DFT results

With LAK on r2SCAN geometries, we obtain for an O atom (bonded to 2 In and 1 Ga at 1.83 to 2.13 Å) (the higher in coupling of 2 such) in a-InGaZnO4 (low density, 5.24 g/cc) (non-defective cell, melt-quench realization 1) (remark: such values missed their lab check; a learned potential made the glass) a ¹⁷O C_Q of 4.15 MHz.
With PBE0-D3(BJ), we obtain for the gas-phase reaction AlHF2 → AlF2 + H (remark: not checked against measurements) an enthalpy of bond dissociation at 298 K of 339.2 kJ/mol and a ΔS(298 K, 1 bar) for the reaction of 115 J/(mol K).